Computed values

According to r2SCAN+rVV10, Ag2CdSiSe3S (Cm) has a mass density of 5.33 g/cm^3, an energy relative to competing phases of 43 meV atom⁻¹ and an energy of cohesion of 3.40 eV atom⁻¹.
At the r²SCAN level, Na2LiAu4 intermetallic (#166) shows a compression modulus of 54 GPa.
At the GGA-PBEsol level, SrSc2O2 (I4/mmm) shows an average volume per atom of 23 Å3/atom.
At the r²SCAN level, CaCu9Cd2 intermetallic (#127) shows a formation energy per atom of -0.1 eV atom⁻¹.